DFT results

Sn2SSeTe2 [P3m1, no. 156], (0001)-plane biaxial strain: -1% | r2SCAN+rVV10 | volume: 28 Å³/atom
PbGe7 [P3m1, no. 156] | PET-MAD-S 1.6 (machine-learned potential) | volume: 25 Å³/atom